{"compound": "Si vacancy with added 2 H near the interface of SiO2 on the polar faces of 4H-SiC", "system": "at a depth of 0.7 Å in 4H-SiC, measured from interface 1 between its Si face (0001) and SiO2", "method": "HISS", "remark": "one site in one model; shallow levels aren't counted; the passivant doesn't stay bonded at the defect; the defect moves or rebonds away from this site; includes a wider rearrangement of the stack; its depth differs with its charge; a broken-symmetry spin state", "stable charge with the Fermi level at the VBM of 4H-SiC [e]": 4, "stable charge with the Fermi level at the CBM of 4H-SiC [e]": -2}